| Formula | Case | Theory | Remark | Reactive adsorption energy from the gas (negative if exothermic) [eV] |
|---|---|---|---|---|
| SiH2I2 on an initially clean (110) surface of In0.5Ga0.5As | coverage 0.69 per nm², reacted: split into SiH2I (on As) and I (on In), 1 I-Si bond opened | rev-vdW-DF2//r²SCAN+rVV10 | the same calculation in r2SCAN+rVV10 missed its lab check; the alloy is an ordered stand-in; other products may be lower | -1.57 |
| SiMe3Cl adsorbed on Pt(111), with a quarter layer of O in fcc hollows (2×2) | coverage 0.94 per nm², reacted: split into SiC3H9 (on O) and Cl (on Pt), 1 Si-Cl bond opened | rev-vdW-DF2 | not checked against measurements; other products may be lower | -1.09 |
| NH2 adsorbed on hydroxylated α-Al2O3(0001), with 5.1 terminal OH and 5.1 bridging OH per nm² | coverage 0.73 per nm², reacted: NH3 (with H from the surface, unbound) | RPBE-D3//r²SCAN+rVV10 | not checked against measurements; other products may be lower | -1.38 |
| MeSH adsorbed on bare monoclinic HfO2(-111) | coverage 0.76 per nm², reacted: split into CH3S (on Hf) and H (on O), 1 S-H bond opened | ωB97M-V//r²SCAN+rVV10 | not checked against measurements; other products may be lower | -1.70 |
| C2H4 adsorption complex on clean Ti(0001) | coverage 0.84 per nm², reacted: split into C2H2 (on Ti) and 2 × H (on Ti), 2 C-H bonds opened | r²SCAN+rVV10 | this method missed its lab check; the slab's magnetism is unchecked; the slab's magnetism is probably much exaggerated; other products may be lower | -4.35 |
| CH3COOH on the clean Nb(110) surface | coverage 0.81 per nm², reacted: split into C2H3O (on Nb) and OH (on Nb), 1 C-O bond opened | vdW-DF2 | the same calculation in r2SCAN+rVV10 missed its lab check; other products may be lower | -3.47 |
| TaCl5 on the unpassivated, Ti-terminated (111) surface of TiN | coverage 1.08 per nm², reacted: split into TaCl3 (on Ti) and 2 × Cl (on Ti), 2 Ta-Cl bonds opened | vdW-DF2 | the same calculation in r2SCAN+rVV10 missed its lab check; other products may be lower | -6.76 |
| HBr on clean tetragonal SrTiO3(001) with an outermost TiO2 layer | coverage 0.83 per nm², reacted: split into Br (on Ti) and H (on O), 1 Br-H bond opened | rev-vdW-DF2//r²SCAN+rVV10 | not checked against measurements; the real surface's reconstruction is left out; other products may be lower | -1.75 |
| NH2 on bare Ge(111)-(2×2) featuring adatoms and rest atoms | coverage 0.60 per nm², reacted: its N on 2 Ge, inserted into a surface bond, and in the surface 1 Ge-Ge bond opened | rev-vdW-DF2//r²SCAN+rVV10 | the same calculation in r2SCAN+rVV10 missed its lab check; other products may be lower | -2.93 |
| ruthenocene (RuCp2) on the adsorbate-free Ni(111) surface | coverage 1.20 per nm², reacted: split into RuC5H5 (on Ni) and C5H5 (on Ni), 5 Ru-C bonds opened | vdW-DF2 | the same calculation in r2SCAN+rVV10 missed its lab check; other products may be lower | -0.73 |
| InMe3 adsorbed on β-Si3N4(0001) with 6.0 Cl and 6.0 NH per nm² | coverage 0.67 per nm², reacted: split into InC2H6Cl (with Cl from the surface, unbound) and CH3 (on Si), 1 In-C bond opened | rev-vdW-DF2//r²SCAN+rVV10 | not checked against measurements; other products may be lower | -1.23 |
| HBr adsorbed on bare Ru(10-10) | coverage 1.09 per nm², reacted: split into Br (on Ru) and H (on Ru), 1 Br-H bond opened | RPBE | the same calculation in r2SCAN+rVV10 missed its lab check; other products may be lower | -2.04 |